Computed values

| crystal | space group | case | method | remark | N<sub>p</sub>↑ − N<sub>p</sub>↓ in the atom's PAW sphere [electrons] |
|---|---|---|---|---|---|
| ferroelectric orthorhombic HfO<sub>2</sub> | - | Ta substitutional on Hf adjacent to a N substitutional on O, charge +1, spin 1/2, on the O site with 3 Hf at a mean 2.10 Å, about C1 symmetry, nucleus: O with 3 Hf at 2.03 to 2.16 Å, 2.68 Å from the atom with the most spin | HSE06 | the electron may be partly the host's own | 0.031 |
| AlN | - | Y substitutional on Al adjacent to a Li substitutional on Al, charge -1, spin 1/2, about Cs symmetry, nucleus: N with 4 Al at 1.89 to 1.91 Å, 2.95 Å from the atom with the most spin, mean of 2 alike | HSE06 | - | 0.022 |
| baddeleyite (ZrO<sub>2</sub>) | - | Mg substitutional on Zr adjacent to a F substitutional on O, charge 0, spin 1/2, on the O site with 3 Zr at a mean 2.09 Å, about C1 symmetry, nucleus: O with 3 Zr at 2.05 to 2.21 Å, 2.66 Å from the atom with the most spin | HSE06 | this charge is never the stable one | 0.053 |
| alpha-quartz SiO<sub>2</sub> | P3<sub>2</sub>21, no. 154 | Na at an interstitial site adjacent to a C substitutional on Si, charge 0, spin 1/2, about C1 symmetry, nucleus: O with 1 C at 1.32 Å and 1 Si at 1.61 Å, 1.32 Å from the atom with the most spin | HSE06 | - | 0.056 |
| α-Al<sub>2</sub>O<sub>3</sub> | - | O self-interstitial adjacent to a La substitutional on Al, charge +2, spin 1, about C1 symmetry, nucleus: O with 3 Al at 1.85 to 1.95 Å and 1 La at 2.54 Å, 6.03 Å from the atom with the most spin | HSE06 | - | 0.052 |
| hexagonal La<sub>2</sub>O<sub>3</sub> | - | Ti substitutional on La, charge +2, spin 1/2, about Cs symmetry, nucleus: O with 1 Ti at 1.83 Å and 3 La at 2.57 to 2.79 Å, 2.97 Å from the atom with the most spin, mean of 2 alike | HSE06 | - | 0.028 |
| beta-Ga<sub>2</sub>O<sub>3</sub> | C2/m, no. 12 | Be substitutional on Ga adjacent to an Al substitutional on Ga, charge +1, spin 1, on the Ga site with 4 O at a mean 1.84 Å and the Ga site with 6 O at a mean 2.00 Å, about C1 symmetry, nucleus: O with 3 Ga at 1.87 to 1.98 Å, 4.65 Å from the atom with the most spin | HSE06 | - | 0.187 |
| h-BN | P6<sub>3</sub>/mmc, no. 194 | N antisite on the B site adjacent to a Be substitutional on B, at the measured lattice, charge 0, spin 1/2, about Cs symmetry, nucleus: Be with 3 N at 1.53 to 1.59 Å, part of the defect, 2.55 Å from the atom with the most spin | HSE06 | - | 0.001 |
| tetragonal HfSiO<sub>4</sub> | I4<sub>1</sub>/amd, no. 141 | vacant O site adjacent to a Si antisite on the Hf site, charge -1, spin 1/2, about C1 symmetry, nucleus: O with 1 Si at 1.60 Å and 1 Hf at 2.06 Å, 2.42 Å from the atom with the most spin | HSE06 | - | 0.022 |
| β-Si3N4 | P63/m | C on Si's site next to Ge on Si's site, charge -1, spin 1/2, about C1 symmetry, nucleus: N with 1 C at 1.44 Å and 2 Si at 1.75 to 1.76 Å, 1.44 Å from the atom with the most spin | HSE06 | - | 0.016 |
| orthorhombic Si<sub>2</sub>N<sub>2</sub>O | Cmc2<sub>1</sub>, no. 36 | Al substitutional on Si adjacent to an Al substitutional on Si, charge +1, spin 3/2, about C1 symmetry, nucleus: O with 2 Si at 1.61 to 1.65 Å, 4.16 Å from the atom with the most spin | HSE06 | - | 0.027 |
| HfZrO<sub>4</sub> | Pc, no. 7 | N substitutional on O adjacent to an Al substitutional on Zr, polar orthorhombic phase, Hf and Zr in alternate (001) planes, charge +3, spin 1/2, on the O site with 1 Hf and 2 Zr at a mean 2.11 Å, about C1 symmetry, nucleus: N with 2 O at 1.32 to 1.35 Å and 1 Al at 1.94 Å, part of the defect and with the most spin | HSE06 | - | 0.415 |